First-principles data

Compound	Space group	Functional	Result
YPt7Sn2P2	I4/mmm, tetragonal	r²SCAN	bare intraband plasma frequency ħω_p 4.11 eV; minimum unscreened ħω_p over polarizations 3.52 eV; lowest plasmon energy 14.24 eV; total solar absorptance of an opaque surface 40 %; daylight transmission at 10 nm thickness 17 %; hyperbolic bandwidth 0.00 eV
MgIrIn	Fddd, orthorhombic	r²SCAN	bare intraband plasma frequency ħω_p 3.56 eV; minimum unscreened ħω_p over polarizations 2.34 eV; lowest plasmon energy 14.05 eV; plasmonic quality factor −ε_1/ε_2 at 633 nm 0.04; total solar absorptance of an opaque surface 45 %; daylight transmission at 10 nm thickness 42 %
Nb3MoRu2	Cmmm, orthorhombic	r²SCAN	bare intraband plasma frequency ħω_p 4.57 eV; minimum unscreened ħω_p over polarizations 3.50 eV; lowest plasmon energy 10.67 eV; total solar absorptance of an opaque surface 37 %; daylight transmission at 10 nm thickness 9 %; hyperbolic bandwidth 0.00 eV
CaPd5In7	Imm2	r²SCAN	bare intraband plasma frequency ħω_p 3.83 eV; minimum unscreened ħω_p over polarizations 3.37 eV; lowest plasmon energy 11.66 eV; plasmonic quality factor −ε_1/ε_2 at 633 nm 0.66; total solar absorptance of an opaque surface 34 %; daylight transmission at 10 nm thickness 31 %
ScTi2V	P4/mmm, tetragonal	r²SCAN	bare intraband plasma frequency ħω_p 2.91 eV; minimum unscreened ħω_p over polarizations 2.83 eV; lowest plasmon energy 8.35 eV; total solar absorptance of an opaque surface 47 %; daylight transmission at 10 nm thickness 23 %; hyperbolic bandwidth 0.00 eV
Pd5Pt6Ga	Immm, orthorhombic	r²SCAN	bare intraband plasma frequency ħω_p 4.70 eV; minimum unscreened ħω_p over polarizations 4.39 eV; plasmonic quality factor −ε_1/ε_2 at 633 nm 0.87; total solar absorptance of an opaque surface 25 %; daylight transmission at 10 nm thickness 20 %; hyperbolic bandwidth 0.00 eV
CaRhPtGa2	I-4m2, tetragonal	r²SCAN	bare intraband plasma frequency ħω_p 4.70 eV; minimum unscreened ħω_p over polarizations 4.26 eV; lowest plasmon energy 13.66 eV; plasmonic quality factor −ε_1/ε_2 at 633 nm 0.17; total solar absorptance of an opaque surface 40 %; daylight transmission at 10 nm thickness 26 %
ScIrPdGa	F-43m, cubic	r²SCAN	bare intraband plasma frequency ħω_p 5.54 eV; lowest plasmon energy 13.95 eV; plasmonic quality factor −ε_1/ε_2 at 633 nm 0.01; total solar absorptance of an opaque surface 42 %; daylight transmission at 10 nm thickness 38 %; average interband contribution to Im(ε) in the 800–2500 nm range 29
Sr2Cu3Ga	Fmmm, orthorhombic	r²SCAN	bare intraband plasma frequency ħω_p 3.93 eV; minimum unscreened ħω_p over polarizations 2.13 eV; lowest plasmon energy 6.36 eV; plasmonic quality factor −ε_1/ε_2 at 633 nm 1.4; total solar absorptance of an opaque surface 33 %; daylight transmission at 10 nm thickness 45 %
Zr4GaAsN2	P-6m2	r²SCAN	bare intraband plasma frequency ħω_p 3.18 eV; minimum unscreened ħω_p over polarizations 2.42 eV; lowest plasmon energy 15.84 eV; total solar absorptance of an opaque surface 44 %; daylight transmission at 10 nm thickness 22 %; hyperbolic bandwidth 0.00 eV
CaNiPtSi2	I-4m2, tetragonal	r²SCAN	bare intraband plasma frequency ħω_p 4.99 eV; minimum unscreened ħω_p over polarizations 4.90 eV; lowest plasmon energy 16.57 eV; plasmonic quality factor −ε_1/ε_2 at 633 nm 0.57; total solar absorptance of an opaque surface 39 %; daylight transmission at 10 nm thickness 44 %
SrPd2P	Pnma, orthorhombic	r²SCAN	bare intraband plasma frequency ħω_p 2.34 eV; minimum unscreened ħω_p over polarizations 1.33 eV; lowest plasmon energy 13.49 eV; total solar absorptance of an opaque surface 57 %; daylight transmission at 10 nm thickness 34 %; hyperbolic bandwidth 0.00 eV
DyMgSn	I4/mmm, tetragonal	r²SCAN	bare intraband plasma frequency ħω_p 3.18 eV; minimum unscreened ħω_p over polarizations 2.15 eV; lowest plasmon energy 13.67 eV; total solar absorptance of an opaque surface 51 %; daylight transmission at 10 nm thickness 28 %; hyperbolic bandwidth 0.00 eV
La4B4Br5	C2/m, monoclinic	r2SCAN+rVV10	bare intraband plasma frequency ħω_p 1.68 eV; minimum unscreened ħω_p over polarizations 0.11 eV; lowest plasmon energy 1.61 eV; width of the transparent window on the high-energy side of the plasmon 0.00 eV; total solar absorptance of an opaque surface 70 %; daylight transmission at 10 nm thickness 55 %
ScZrNiCu	Amm2, orthorhombic	r²SCAN	bare intraband plasma frequency ħω_p 3.29 eV; minimum unscreened ħω_p over polarizations 3.00 eV; lowest plasmon energy 14.28 eV; plasmonic quality factor −ε_1/ε_2 at 633 nm 0.24; total solar absorptance of an opaque surface 40 %; daylight transmission at 10 nm thickness 29 %
Sc3P2Te	P-3m1	r²SCAN	bare intraband plasma frequency ħω_p 3.27 eV; minimum unscreened ħω_p over polarizations 1.46 eV; lowest plasmon energy 17.40 eV; interband absorption edge 0.55 eV; total solar absorptance of an opaque surface 60 %; daylight transmission at 10 nm thickness 44 %
Ca2Rh3PdGe4	P-4m2, tetragonal	r²SCAN	bare intraband plasma frequency ħω_p 4.04 eV; minimum unscreened ħω_p over polarizations 2.95 eV; lowest plasmon energy 14.91 eV; plasmonic quality factor −ε_1/ε_2 at 633 nm 1.1; total solar absorptance of an opaque surface 34 %; daylight transmission at 10 nm thickness 42 %
YbMgPd	Pnma, orthorhombic	r²SCAN	bare intraband plasma frequency ħω_p 3.52 eV; minimum unscreened ħω_p over polarizations 3.07 eV; lowest plasmon energy 7.51 eV; plasmonic quality factor −ε_1/ε_2 at 633 nm 0.74; total solar absorptance of an opaque surface 32 %; daylight transmission at 10 nm thickness 31 %
Zr3Au2	P4/mmm, tetragonal	r²SCAN	bare intraband plasma frequency ħω_p 4.07 eV; minimum unscreened ħω_p over polarizations 3.21 eV; lowest plasmon energy 13.31 eV; plasmonic quality factor −ε_1/ε_2 at 633 nm 0.42; total solar absorptance of an opaque surface 36 %; daylight transmission at 10 nm thickness 29 %
Mg2Zn	P-62m, hexagonal	r²SCAN	bare intraband plasma frequency ħω_p 5.85 eV; minimum unscreened ħω_p over polarizations 5.59 eV; lowest plasmon energy 11.46 eV; plasmonic quality factor −ε_1/ε_2 at 633 nm 1.7; total solar absorptance of an opaque surface 17 %; daylight transmission at 10 nm thickness 15 %
CaRuIrGe2	I-4m2, tetragonal	r²SCAN	bare intraband plasma frequency ħω_p 3.77 eV; minimum unscreened ħω_p over polarizations 3.47 eV; lowest plasmon energy 15.40 eV; total solar absorptance of an opaque surface 53 %; daylight transmission at 10 nm thickness 32 %; hyperbolic bandwidth 0.00 eV
Ni5AuZn6	Cmmm, orthorhombic	r²SCAN	bare intraband plasma frequency ħω_p 6.53 eV; minimum unscreened ħω_p over polarizations 5.56 eV; lowest plasmon energy 10.99 eV; plasmonic quality factor −ε_1/ε_2 at 633 nm 0.50; total solar absorptance of an opaque surface 37 %; daylight transmission at 10 nm thickness 34 %
Cu2Au2Zn	C2/m	r²SCAN	bare intraband plasma frequency ħω_p 8.65 eV; minimum unscreened ħω_p over polarizations 8.58 eV; plasmonic quality factor −ε_1/ε_2 at 633 nm 3.0; total solar absorptance of an opaque surface 20 %; daylight transmission at 10 nm thickness 48 %; hyperbolic bandwidth 0.00 eV
Cu2NiSi	P4/mmm, tetragonal	r²SCAN	bare intraband plasma frequency ħω_p 7.18 eV; minimum unscreened ħω_p over polarizations 6.45 eV; lowest plasmon energy 18.87 eV; plasmonic quality factor −ε_1/ε_2 at 633 nm 0.35; total solar absorptance of an opaque surface 35 %; daylight transmission at 10 nm thickness 33 %